{"compound": "β-NbO(PO4)", "space_group": "P2_1/c", "method": "DFT-HSE06", "calculated Eg (direct) [eV]": 4.11, "calculated Eg^SOC [eV]": 4.11}
{"compound": "Na5YW4O16", "space_group": "I4_1/a", "method": "DFT-r2SCAN", "calculated Eg (direct) [eV]": 5.08, "calculated Eg^SOC [eV]": 5.04}
{"compound": "Sr3(PO4)2", "space_group": "P2_1/c", "method": "DFT-HSE06", "calculated Eg (direct) [eV]": 6.10, "calculated Eg^SOC [eV]": 6.10}
{"compound": "Na2CaThF8", "space_group": "I-4m2", "method": "DFT-HSE06", "calculated Eg (direct) [eV]": 9.15, "calculated Eg^SOC [eV]": 9.12, "calculated spin-orbit-corrected direct band-gap energy [eV]": 9.14}
{"compound": "AuInS2", "space_group": "I-42m", "method": "DFT-HSE06", "calculated Eg (direct) [eV]": 3.34, "calculated Eg^SOC [eV]": 2.70, "calculated spin-orbit-corrected direct band-gap energy [eV]": 3.16}
{"compound": "Yb3AgO6", "space_group": "P-1", "method": "DFT-HSE06", "calculated Eg (direct) [eV]": 2.18}
{"compound": "Na3Li3CrBr8", "space_group": "C2/m", "method": "DFT-HSE06", "calculated Eg (direct) [eV]": 2.80}
{"compound": "Mn2Ti3Sn(PO4)6", "space_group": "R3", "method": "DFT-HSE06", "calculated Eg (direct) [eV]": 1.62, "calculated Eg^SOC [eV]": 1.58}
{"compound": "Nd(HCO2)3", "space_group": "R3m", "method": "DFT-HSE06", "remark": "4f levels left out", "calculated Eg (direct) [eV]": 6.04}
{"compound": "21H-SiC", "experiment": "SiC (3C): band gap = 2.3 eV (indirect; same value listed for 0 K and room temperature); SiC (cubic, F-43m): smallest direct gap = 6.0 eV (300 K)", "method": "DFT-HSE06", "calculated Eg (direct) [eV]": 3.70, "calculated Eg^SOC [eV]": 2.49}
{"compound": "KMoBr6", "space_group": "C2/c", "method": "DFT-HSE06", "calculated Eg (direct) [eV]": 0.87}
{"compound": "RbCo2CrCl8", "space_group": "R-3", "method": "DFT-HSE06", "calculated Eg (direct) [eV]": 3.01}
{"compound": "h-YFeO3", "space_group": "P6_3cm", "experiment": "YFeO3 (Pnma): band gap = 2.6 eV", "method": "r2SCAN+U", "calculated Eg (direct) [eV]": 2.01}
{"compound": "CaAl2SiO6", "space_group": "Cc", "method": "DFT-HSE06", "calculated Eg (direct) [eV]": 6.74, "calculated Eg^SOC [eV]": 6.65}
{"compound": "Li4MnTiO6", "space_group": "C2", "method": "DFT-HSE06", "calculated Eg (direct) [eV]": 4.29}
{"compound": "C6H20CoN2O12", "space_group": "P-1", "method": "DFT-HSE06", "calculated Eg (direct) [eV]": 4.86}
{"compound": "Sc3GaO6", "space_group": "Cmc2_1", "method": "DFT-HSE06", "calculated Eg (direct) [eV]": 5.95, "calculated Eg^SOC [eV]": 5.84}
{"compound": "HAsTeO5", "space_group": "P2_1/c", "method": "DFT-HSE06", "calculated Eg (direct) [eV]": 4.78, "calculated Eg^SOC [eV]": 4.58, "calculated spin-orbit-corrected direct band-gap energy [eV]": 4.74}
{"compound": "Na2Li2NiF6", "space_group": "P-31m", "method": "DFT-HSE06", "calculated Eg (direct) [eV]": 6.60}
{"compound": "CuGa3As2Se2", "space_group": "P-4m2", "method": "DFT-HSE06", "calculated Eg (direct) [eV]": 0.97, "calculated Eg^SOC [eV]": 0.89, "calculated spin-orbit-corrected direct band-gap energy [eV]": 0.89}
{"compound": "Na2CaGeCl6", "space_group": "R3", "method": "r2SCAN+rVV10", "calculated Eg (direct) [eV]": 4.41}
{"compound": "C10H5FO3", "space_group": "P-1", "method": "DFT-HSE06", "calculated Eg (direct) [eV]": 2.92, "calculated Eg^SOC [eV]": 2.86}
{"compound": "Ba4Sr2Y3Sb3O18", "space_group": "P1", "method": "DFT-HSE06", "calculated Eg (direct) [eV]": 5.69, "calculated Eg^SOC [eV]": 5.70, "calculated spin-orbit-corrected direct band-gap energy [eV]": 5.70}
{"compound": "CsPrW2O8", "space_group": "C2/c", "method": "DFT-HSE06", "remark": "4f levels left out", "calculated Eg (direct) [eV]": 5.26, "calculated Eg^SOC [eV]": 5.19, "calculated spin-orbit-corrected direct band-gap energy [eV]": 5.20}
{"compound": "TbHoNCl3", "space_group": "C2/m", "method": "DFT-HSE06", "remark": "4f levels left out", "calculated Eg (direct) [eV]": 3.80}
{"compound": "Li5ThO5", "space_group": "C2/m", "method": "DFT-HSE06", "calculated Eg (direct) [eV]": 0.66}
{"compound": "Li3Sr2MoO6", "space_group": "C2/m", "method": "r2SCAN+U", "calculated Eg (direct) [eV]": 1.49}
{"compound": "SnB4S7", "space_group": "Pmn21", "method": "DFT-HSE06", "calculated Eg (direct) [eV]": 3.16, "calculated Eg^SOC [eV]": 2.96, "calculated spin-orbit-corrected direct band-gap energy [eV]": 3.14}
{"compound": "NiZrF6", "space_group": "Fm-3m", "method": "DFT-HSE06", "calculated Eg (direct) [eV]": 6.62}
{"compound": "Y2BiNpO8", "space_group": "Cmmm", "method": "DFT-HSE06", "calculated Eg (direct) [eV]": 1.30}
{"compound": "C26H28CoF2N4O10", "space_group": "P-1", "method": "DFT-HSE06", "calculated Eg (direct) [eV]": 4.30}
{"compound": "C9H7ClN2", "space_group": "P-1", "method": "DFT-HSE06", "calculated Eg (direct) [eV]": 3.74, "calculated Eg^SOC [eV]": 3.70}